First-principles data

HfRuCoAl (#216) by hybrid DFT (HSE06) (remark: doubtful) → calculated minimum direct band gap 0.570 eV
AgNi5 (#47) by DFT (PBEsol) → incompressibility 195 GPa
InAl4AsSb4 (#160) by PET-OMat-S (machine-learned potential) → GH 26.26 GPa, isotropic Young's modulus in the Voigt–Reuss–Hill (VRH) scheme 66.63 GPa, elastic constant C11 85.92 GPa, elastic constant C12 29.95 GPa, elastic constant C13 25.90 GPa, elastic constant C33 96.91 GPa
TlMgInCl6 (P312) by PET-MAD-S 1.6 (machine-learned potential) → V/N 29.6 Å³/atom
MgLi2SiSSe3 (#8) by hybrid DFT (HSE06) → calculated VBM–CBM gap 3.46 eV
ordered InP0.4As0.6 (#8), at p = 3 GPa by hybrid DFT (HSE06) → a-axis lattice constant 13.93 Å, cell length b 4.201 Å, lattice parameter c 10.28 Å, density ρ 5.463 g/cm³, average nearest-neighbor distance 2.547 Å, shortest In nearest-neighbour distance 2.524 Å
TiSSe (#164) by vdW-DF3-opt2 → V/N 20.2 Å³/atom
InGa2AlSb4 (#82), under uniaxial strain of +1% in the [110] direction by r2SCAN+SOC → calculated minimum direct band gap 0.425 eV
Lu2AsTe (#166) by OFR2 → V/N 24.4 Å³/atom
Ta8Al (#139) by DFT (PBEsol) → DOS near EF (about ±0.2 eV) 1.050 states/eV per atom, elastic constant C11 199.5 GPa, elastic constant C12 214.0 GPa, elastic constant C13 166.3 GPa, elastic constant C33 244.8 GPa, elastic constant C44 81.28 GPa
PdRhIn2 (#225), lattice fixed to that of PdNiIn2 by PBEsol+DMFT → calculated VBM–CBM gap 0.00 eV
TlPSSe2 (Immm), on the lattice of CsPSSe2 by r2SCAN+SOC → calculated VBM–CBM gap 1.55 eV